First-principles data

Task: estimate the DFT-r2SCAN result for tetragonal Al3 Nb1 in #139 (D0_22, constant P = 4 GPa, tension ∥ [100], other stress components relaxed, stress and strain relative to the hydrostatically compressed cell).
Answer: [010] lateral strain at a longitudinal tensile strain of 1% -0.4 %, [010] lateral strain at a longitudinal tensile strain of 2.5% -0.9 %, [010] lateral strain at a longitudinal tensile strain of 5% -1.7 %, [010] lateral strain at a longitudinal tensile strain of 7.5% -2.5 %, [010] lateral strain at a longitudinal tensile strain of 10% -3.3 % and [010] lateral strain at a longitudinal tensile strain of 12.5% -4.2 %

Q: What does DFT-r2SCAN give for TaSi2 in P6222 (C40 structure, in tension along [0001], other stresses relaxed)?
A: The [2-1-10] lateral strain at a longitudinal tensile strain of 1% is -0.2 %, the [2-1-10] lateral strain at a longitudinal tensile strain of 2.5% is -0.5 %, the [2-1-10] lateral strain at a longitudinal tensile strain of 5% is -1.0 %, the [2-1-10] lateral strain at a longitudinal tensile strain of 7.5% is -1.5 %, the [2-1-10] lateral strain at a longitudinal tensile strain of 10% is -1.9 % and the [2-1-10] lateral strain at a longitudinal tensile strain of 12.5% is -2.2 %.

Task: estimate the DFT-r2SCAN result for cubic Cu1 Pd1 in #221 (under [100] uniaxial tensile stress) (remark: past the first instability in r2SCAN).
Answer: [010] lateral strain at a longitudinal tensile strain of 7.5% -3.3 %, [010] lateral strain at a longitudinal tensile strain of 8.8% -3.9 % and [010] lateral strain at a longitudinal tensile strain of 10% -4.4 %

Q: What does DFT-r2SCAN give for hexagonal O1 Zn1 in #186 (wurtzite, [2-1-10] tension at a fixed hydrostatic pressure of 4 GPa, other stress components relaxed, stress and strain relative to the hydrostatic state)?
A: The transverse strain perpendicular to the loading direction and to [0001] at 15% tensile strain is -9.1 %, the transverse strain perpendicular to the loading direction and to [0001] at 15.4% tensile strain is -9.4 %, the transverse strain perpendicular to the loading direction and to [0001] at 15.8% tensile strain is -9.8 % and the transverse strain perpendicular to the loading direction and to [0001] at 17.5% tensile strain is -11.1 %.

Q: What does DFT-r2SCAN give for hexagonal B2 Ti1 in #191 (AlB2-type crystal, [2-1-10] tensile test, cell otherwise free to relax)?
A: The transverse strain perpendicular to the loading direction and to [0001] at 15% tensile strain is -0.6 % and the transverse strain perpendicular to the loading direction and to [0001] at 17.5% tensile strain is -0.8 %.

Q: What does DFT-r2SCAN give for Sn in I41/amd (white-tin-type structure, in tension along [100], other stresses relaxed)?
A: The [010] lateral strain at a longitudinal tensile strain of 1% is -0.5 %, the [010] lateral strain at a longitudinal tensile strain of 2.5% is -1.4 %, the [010] lateral strain at a longitudinal tensile strain of 3.8% is -2.4 %, the [010] lateral strain at a longitudinal tensile strain of 4.4% is -3.0 % and the [010] lateral strain at a longitudinal tensile strain of 4.7% is -3.7 %.

Q: What does DFT-r2SCAN give for ordered Ag-for-Cu substitution (1 per 16 Cu sites) in Cu in #225 (Cu15Ag (neutral, Im-3m), loaded in tension along [110] with the transverse and shear stresses relaxed)?
A: The transverse strain perpendicular to the loading direction and to [001] at 1% tensile strain is 0.1 %, the transverse strain perpendicular to the loading direction and to [001] at 2.5% tensile strain is 0.4 %, the transverse strain perpendicular to the loading direction and to [001] at 5% tensile strain is 0.8 %, the transverse strain perpendicular to the loading direction and to [001] at 6.2% tensile strain is 1.2 %, the transverse strain perpendicular to the loading direction and to [001] at 7.5% tensile strain is 1.5 % and the transverse strain perpendicular to the loading direction and to [001] at 8.1% tensile strain is 1.7 %.

Q: What does DFT-r2SCAN give for ordered Ta-for-Mo substitution (1 per 16 Mo sites) in Mo in #229 (neutral Mo15Ta supercell, space group Pm-3m, uniaxial tension along [100], transverse stresses relaxed)?
A: The transverse strain perpendicular to the loading direction and to [010] at 1% tensile strain is -0.2 %, the transverse strain perpendicular to the loading direction and to [010] at 2.5% tensile strain is -0.6 %, the transverse strain perpendicular to the loading direction and to [010] at 5% tensile strain is -1.2 %, the transverse strain perpendicular to the loading direction and to [010] at 7.5% tensile strain is -1.8 %, the transverse strain perpendicular to the loading direction and to [010] at 10% tensile strain is -2.4 % and the transverse strain perpendicular to the loading direction and to [010] at 12.5% tensile strain is -3.2 %.

Q: What does DFT-r2SCAN give for cubic As1 B1 in #216 ([111] tensile test at a constant confining pressure of 4 GPa, other stresses relaxed, stress and strain measured from the hydrostatically compressed state)?
A: The [1-10] lateral strain at a longitudinal tensile strain of 1% is -0.1 %, the [1-10] lateral strain at a longitudinal tensile strain of 2.5% is -0.3 %, the [1-10] lateral strain at a longitudinal tensile strain of 5% is -0.4 %, the [1-10] lateral strain at a longitudinal tensile strain of 7.5% is -0.6 %, the [1-10] lateral strain at a longitudinal tensile strain of 10% is -0.7 % and the [1-10] lateral strain at a longitudinal tensile strain of 12.5% is -0.8 %.

Task: estimate the DFT-r2SCAN result for cubic Cu1 Zn1 in #221 (under [111] uniaxial tensile stress) (remark: past the first instability in r2SCAN).
Answer: transverse strain perpendicular to the loading direction and to [1-10] at 20% tensile strain -4.2 %

Task: estimate the DFT-r2SCAN result for cubic Be1 Te1 in #216 (under [110] uniaxial tensile stress).
Answer: transverse strain perpendicular to the loading direction and to [001] at 1% tensile strain 0.0 %, transverse strain perpendicular to the loading direction and to [001] at 2.5% tensile strain -0.1 %, transverse strain perpendicular to the loading direction and to [001] at 5% tensile strain -0.1 %, transverse strain perpendicular to the loading direction and to [001] at 7.5% tensile strain -0.2 %, transverse strain perpendicular to the loading direction and to [001] at 10% tensile strain -0.2 % and transverse strain perpendicular to the loading direction and to [001] at 12.5% tensile strain -0.2 %